{"compound": "hydroxylated α-cristobalite SiO2(101) (single silanols, 4.9 OH/nm²)", "system": "band of the umbrella of CH3 bonded to N (mixed with the antisymmetric deformation of CH3 bonded to N; 7 modes per cell) at the reacting site after the step Mg-O-H* + Hf(NMe2)4 → Mg-O-Hf(NMe2)3* + HNMe2 (earlier: MgCp2 binds at O-H and loses Cp as CpH, then H2O replaces the grafted group's Cp with OH, releasing CpH), 1.6 nm² per periodic cell", "method": "GGA-PBEsol", "remark": "not checked against measurements; the product may have lower forms; rough, from few k-points", "infrared band strength per cell, summed over the two in-plane axes [km/mol]": 18}
{"compound": "(2×1) reconstruction of clean Si(001)", "system": "band of the wag of SiH2 bonded to Cl and Ge (one mode per cell) at the reacting site after the step SiH3Cl(g) → SiH2Cl* + H* (at neighbouring atoms of two dimers in one row (bare Si and bare Ge)), 2.4 nm² per periodic cell", "method": "GGA-PBEsol", "remark": "not checked against measurements; the product may have lower forms", "IIR per cell (E ⊥ surface) [km/mol]": 93}
{"compound": "amorphous InGaZnO4 with a surface OH density of 6.9 nm⁻²", "system": "band of the rock of CH3 bonded to C (mixed with the C-C stretch of CH3 bonded to C; the 3rd highest in wavenumber of 3 such; 2 modes per cell) at the reacting site before the step O-SiH2(NHtBu)* + H2O → O-SiH2(OH)* + tBuNH2 (earlier: SiH2(NHtBu)2 binds at O-H and loses NHtBu as tBuNH2), 1.2 nm² per periodic cell", "method": "GGA-PBEsol", "remark": "not checked against measurements; one small patch, and a learned potential made the glass; rough, from few k-points", "infrared band strength per cell, summed over the two in-plane axes [km/mol]": 6.8}